First-principles data

Formula	Space group	System	Method	Remark	Result
cubic Mo-Al compound Mo<sub>3</sub>Al	Pm-3n	beryllium impurity atoms dissolved, element-rich limits at μ<sub>i</sub> = μ<sub>i</sub>(pure element) or where a vacancy formation energy reaches zero, other compounds neglected	RPBE on r²SCAN geometries	the same calculation in r2SCAN missed its lab check; this route is in doubt	Q (V_Mo mechanism, equilibrium, Mo-rich, from the most stable site) 6.66 eV; equilibrium E<sub>a</sub> for Mo-vacancy-assisted diffusion from the ground-state site, Al-rich 5.12 eV
hexagonal molybdenum carbide (MoC)	P-6m2	zinc impurity atoms dissolved, element-rich limits at μ<sub>i</sub> = μ<sub>i</sub>(pure element) or where a vacancy formation energy reaches zero, other compounds neglected	r2SCAN	this method missed its lab check; this route is in doubt	Q (V_Mo mechanism, equilibrium, Mo-rich, from the most stable site) 8.10 eV; equilibrium E<sub>a</sub> for Mo-vacancy-assisted diffusion from the ground-state site, C-rich 7.67 eV
hexagonal molybdenum phosphide (MoP)	P-6m2	calcium impurity atoms dissolved, element-rich limits at μ<sub>i</sub> = μ<sub>i</sub>(pure element) or where a vacancy formation energy reaches zero, other compounds neglected	PBEsol on r²SCAN geometries	the same calculation in r2SCAN missed its lab check; this route is in doubt	Q (V_Mo mechanism, equilibrium, Mo-rich, from the most stable site) 6.27 eV; equilibrium E<sub>a</sub> for Mo-vacancy-assisted diffusion from the ground-state site, P-rich 4.75 eV